Computed values

compound & space group & theory & effective mass of electrons [m0] \\
\hline
ordered CdSe0.5S0.5 & I-42d & r²SCAN+rVV10 & 0.13 \\
C14H18ClNO3 & P-1 & r²SCAN+rVV10 & 11.00 \\
Ce2O2(CN2) & P63/mmc & r2SCAN & 6.50 \\
Cr4V2O9 & P-3c1 & r²SCAN+U & 9.70 \\
PuICl6 & C2/m & r²SCAN+rVV10 & 32.00 \\
C7H10O5 & P21 & r²SCAN+rVV10 & 19.00 \\
UI2Cl & Cmcm & r²SCAN+rVV10 & 0.74 \\
AuSbO4 & Cmmm & r²SCAN+rVV10 & 1.30 \\
CsK2MgBr5 & Immm & r²SCAN+rVV10 & 0.38 \\
SrLaAuS3 & P21/m & r²SCAN+rVV10 & 0.41 \\
Ba2CaWN4 & Pbca & r2SCAN & 1.20 \\
calcium copper arsenate hydroxide (CaCu(AsO4)(OH)) & P212121 & r2SCAN & 6.40 \\
KLuBeS3 & Cmcm & r2SCAN & 0.59 \\
γ-CaP2O6 & Cc & r2SCAN & 0.56 \\
Cs2SnSe2S & C2/m & r²SCAN+rVV10 & 0.52 \\
K2CoPt2O6 & C2/m & r²SCAN+U & 1.80 \\